Simulation summary

Q: What does DFT-r2SCAN give for the (100) surface of LuZrSb (I4/mmm) (8.5 Å film)?
A: The density of states within about 0.2 eV of the Fermi level is 1.077 states/eV per atom.

Q: What does DFT-r2SCAN give for Co2CuAl (#15)?
A: The density of states within about 0.2 eV of the Fermi level is 0.537 states/eV per atom, the spin polarisation near the Fermi level is -43.38 % and the largest spin moment on one atom is 1.657 μB.

Task: estimate the DFT-PBE result for TiAl2(010) surface (#65) (film 18.1 angstroms in thickness).
Answer: density of states within about 0.2 eV of the Fermi level 0.459 states/eV per atom

Task: estimate the DFT-PBEsol result for a (11-20) film of NiAs (thickness ~7 Å, Cr replacing the outermost Ni atoms).
Answer: density of states within about 0.2 eV of the Fermi level 0.799 states/eV per atom, spin polarisation near the Fermi level -1.38 % and largest spin moment on one atom 1.128 μB

Task: estimate the DFT-PBEsol result for the (11-20) surface of SrSi2 (R-3m) (3.9 Å film) (remark: doubtful).
Answer: density of states within about 0.2 eV of the Fermi level 0.307 states/eV per atom

Q: What does DFT-PBEsol give for BaIn2Al2(010) surface (#44) (film 9.5 angstroms in thickness)?
A: The density of states within about 0.2 eV of the Fermi level is 0.557 states/eV per atom.

Task: estimate the DFT-PBEsol result for the (101) surface of Nb4CoSi (P4/mcc) (7.7 Å film).
Answer: density of states within about 0.2 eV of the Fermi level 1.087 states/eV per atom

Q: What does DFT-PBEsol give for L12 TiNi3 (Pm-3m)?
A: The density of states within about 0.2 eV of the Fermi level is 0.492 states/eV per atom and the mean Fermi velocity is 1.906 10⁵ m/s.

Task: estimate the AM05 result for NiAs-type PtSb(11-20) surface (#194) (film 8.5 angstroms in thickness).
Answer: density of states within about 0.2 eV of the Fermi level 0.436 states/eV per atom

Q: What does DFT (LDA) give for a sheet of 1T-VS2 (P-3m1) (2 layers)?
A: The density of states within about 0.2 eV of the Fermi level is 0.647 states/eV per atom.

Task: estimate the WC result for ScVC2(11-20) surface (#166) (film 7.7 angstroms in thickness).
Answer: density of states within about 0.2 eV of the Fermi level 0.412 states/eV per atom

Task: estimate the DFT (LDA) result for CaCo2As2(101) surface (#139) (film 7.4 angstroms in thickness).
Answer: density of states within about 0.2 eV of the Fermi level 0.620 states/eV per atom and largest spin moment on one atom 0.000 μB

Task: estimate the r²SCAN+SOC result for LiPt2Sn(10-10) surface (#194) (film 3.9 angstroms in thickness) (remark: doubtful).
Answer: density of states within about 0.2 eV of the Fermi level 0.631 states/eV per atom

Task: estimate the DFT-PBEsol result for a (010) film of TiSi (thickness ~12 Å, V replacing the outermost Ti atoms).
Answer: density of states within about 0.2 eV of the Fermi level 0.810 states/eV per atom

Task: estimate the BLYP result for Ta2NbCN2 (Amm2).
Answer: density of states within about 0.2 eV of the Fermi level 0.235 states/eV per atom

Q: What does DFT-PBE give for CaZrSb2 (R-3m)?
A: The density of states within about 0.2 eV of the Fermi level is 0.248 states/eV per atom and the mean Fermi velocity is 5.829 10⁵ m/s.